[r²SCAN+D4] PtTe₂Cl₆ (P1̄, triclinic): mean atomic volume = 28.8 Å^3/atom
[DFT (r2SCAN)] PdCaSi₃ (I4mm, tetragonal): net magnetization = 0.00 μ_B/atom
[r²SCAN+U] Tc₃CrBiSr₃O₁₂ (R3, rhombohedral): mean atomic volume = 12.3 Å^3/atom
[r²SCAN+U] VMnO₂ (R3̄m, rhombohedral): net magnetization = 0.00 μ_B/atom
[DFT (PBE)] Ni2In-type GaPtMn: formation energy = -0.43 eV per atom
[HSE06 with spin-orbit coupling] CuKTe (P6₃/mmc, hexagonal): calculated E_g = 1.56 eV
[r²SCAN+rVV10] LaTeI (P2₁/c, monoclinic): formation energy = -1.80 eV per atom
[r²SCAN+rVV10] AlCsF₄ (I4₁/a, tetragonal): formation energy = -3.60 eV per atom
[DFT (PBE)] Al₃Na₄I₁₃ (R3m, rhombohedral): net magnetization = 0.00 μ_B/atom
[DFT (r2SCAN)] Rh₂SrSb₂ (P4/nmm, tetragonal) (remark: the magnetic order is undecided): net magnetization = 0.00 μ_B/atom
[DFT (r2SCAN)] Pd₂MgH (P6₂22, hexagonal): mean atomic volume = 12.6 Å^3/atom
[DFT (r2SCAN)] TiUB₄ (P6/mmm, hexagonal): formation energy = -0.86 eV per atom